DFT results

At the DFT (r2SCAN) level, Hg2Tl4ClF3 (space group C222) shows an E_form of -1.28 eV/atom.